First-principles data

Nb3Te2Se4 (P1) / DFT (LDA) / average DOS within approximately ±0.4 eV of the Fermi level 0.753 states/eV per atom / enthalpy of mixing ΔH_mix from the R3m end members NbSe2 and NbTe2 5.884 meV atom⁻¹
La2Pt4Al3Sn (P-4m2), Zn at the Al position (4-fold site), doped with 6.67% zinc / hybrid DFT (HSE06) / average DOS within approximately ±0.4 eV of the Fermi level 0.469 states/eV per atom
Y4PtAl3 (Pmm2), Ir at the Pt position, 1 out of 4 / optB88-vdW / average DOS within approximately ±0.4 eV of the Fermi level 0.877 states/eV per atom
Ca2PdCuAl4 (Amm2) / r²SCAN+D3(BJ)-ATM / average DOS within approximately ±0.4 eV of the Fermi level 0.364 states/eV per atom
Sr2Au3Al4Sb (P-4m2) / DFT-PBEsol / average DOS within approximately ±0.4 eV of the Fermi level 0.434 states/eV per atom
SrMg2In6 (Immm) / DFT-PBEsol / average DOS within approximately ±0.4 eV of the Fermi level 0.353 states/eV per atom
Sr2MnRh4Sb3 (P-4m2), Bi substituting for Sb (4-fold site), 16.7% Bi / hybrid DFT (HSE06) (remark: not the ground state) / average DOS within approximately ±0.4 eV of the Fermi level 0.459 states/eV per atom / DOS spin polarization near EF -10.85 % / total magnetic moment per cell 7.749 μB / maximum local spin moment 4.449 μB
Ca2MgPt4Si3 (P-4m2) / SG4 / average DOS within approximately ±0.4 eV of the Fermi level 0.515 states/eV per atom
Nb5Te4 (I4/m), Rh at the Nb position (12-fold site), 1 out of 15 / HSEsol (remark: doubtful: the cells may differ in a second way, such as a distortion that only some of them made, so their differences needn't come from the stated change) / average DOS within approximately ±0.4 eV of the Fermi level 0.230 states/eV per atom
Zr8Al2C3N3 (P-3m1) / DFT-PBEsol / average DOS within approximately ±0.4 eV of the Fermi level 0.279 states/eV per atom
Sr2Au2Sb (P4/mbm) / HSEsol+SOC / average DOS within approximately ±0.4 eV of the Fermi level 0.348 states/eV per atom
Ru6IrAg (P4/mmm) / BLYP / average DOS within approximately ±0.4 eV of the Fermi level 1.200 states/eV per atom
Al4Ta2C5 (C2/m), neutral Al vacancy (4-fold site), 33 atoms per supercell / DFT (r2SCAN) / average DOS within approximately ±0.4 eV of the Fermi level 0.281 states/eV per atom
Ti2NiAu (P4mm), Mn at the Ni position, 1 out of 8 / DFT-PBEsol / average DOS within approximately ±0.4 eV of the Fermi level 0.877 states/eV per atom / DOS spin polarization near EF -5.76 % / total magnetic moment per cell 3.867 μB / maximum local spin moment 3.013 μB
Fe4RhPt (F-43m), neutral Fe-on-Pt antisite, 24-atom cell / r²SCAN+rVV10 / average DOS within approximately ±0.4 eV of the Fermi level 0.607 states/eV per atom / DOS spin polarization near EF -55.58 % / total magnetic moment per cell 52.31 μB / maximum local spin moment 3.306 μB
Zr3N (R-3c), neutral N vacancy, 32-atom cell / r²SCAN+rVV10 / average DOS within approximately ±0.4 eV of the Fermi level 0.748 states/eV per atom